First-principles data

formula  space group  case  theory  remark  result
tetragonal CeCo₂Ga₂  I4/mmm  -  GGA-PBEsol  doubtful  density of states within about 0.2 eV of the Fermi energy 1.388 states/eV per atom
PdAu$_3$Ga$_6$  P3m1, #156  same cell size and shape as PdAu$_3$Sn$_6$  GGA-PBEsol  -  density of states within about 0.2 eV of the Fermi energy 0.482 states/eV per atom
MgAuSb  F-43m, #216  biaxially strained by -2% in the (001) plane  r²SCAN+D3(BJ)  -  density of states within about 0.2 eV of the Fermi energy 0.125 states/eV per atom
Ni3P2  P-4m2  -  HSE  -  density of states within about 0.2 eV of the Fermi energy 0.416 states/eV per atom
Ta$_5$Mn$_4$Rh  P4/mmm, #123  -  DFT-LDA  -  density of states within about 0.2 eV of the Fermi energy 0.701 states/eV per atom
Ti$_2$Ag$_3$Al$_3$  Pmmm, #47  -  GGA-PBEsol  -  density of states within about 0.2 eV of the Fermi energy 0.744 states/eV per atom
IrCo$_5$  P-62m, #189  -  HSE  doubtful: it relaxed to a cell whose proportions differ from the given one's by over 8%  density of states within about 0.2 eV of the Fermi energy 0.448 states/eV per atom; spin polarization near E$_F$ -45.40 %; largest atomic spin magnetic moment 2.123 Bohr magnetons
Cr2NiGe  P4/mmm  -  DFT-LDA  -  density of states within about 0.2 eV of the Fermi energy 0.839 states/eV per atom; average band velocity magnitude at E$_F$ 3.114 10⁵ m/s
Co$_3$Mo  P6$_3$/mmc, #194  same cell size and shape as Co$_3$Ni  AM05  -  density of states within about 0.2 eV of the Fermi energy 0.975 states/eV per atom; largest atomic spin magnetic moment 0.001 Bohr magnetons
Sc3Cu2Cd  P4/mmm  -  GGA-PBEsol  -  density of states within about 0.2 eV of the Fermi energy 0.748 states/eV per atom; Hill shear modulus 40.20 GPa; isotropic Young's modulus in the Voigt–Reuss–Hill (VRH) scheme 104.7 GPa; second-order elastic constant C$_{11}$ 126.9 GPa; second-order elastic constant C$_{12}$ 67.02 GPa; second-order elastic constant C$_{13}$ 73.43 GPa
Co$_4$PdNi  Amm2, #38  -  SOGGA  -  density of states within about 0.2 eV of the Fermi energy 0.922 states/eV per atom; spin polarization near E$_F$ -67.83 %; largest atomic spin magnetic moment 1.754 Bohr magnetons
TaNb$_3$B$_4$  Pm-3m, #221  -0.8% strain applied along the [110] axis  GGA-PBEsol  -  density of states within about 0.2 eV of the Fermi energy 0.214 states/eV per atom; energy relative to the unstrained structure 0.881 meV per atom; axial stress under uniaxial loading (tensile positive) -2.960 GPa
Nb2Mo5  R-3m  -  r²SCAN  -  density of states within about 0.2 eV of the Fermi energy 0.473 states/eV per atom
YGe$_3$  Cmcm, #63  -  HSE  -  density of states within about 0.2 eV of the Fermi energy 0.265 states/eV per atom
CdSnSTe  R3m, #160  -  r²SCAN  -  density of states within about 0.2 eV of the Fermi energy 0.056 states/eV per atom
In3AlN2As2  Pmm2  -  r²SCAN  -  density of states within about 0.2 eV of the Fermi energy 0.134 states/eV per atom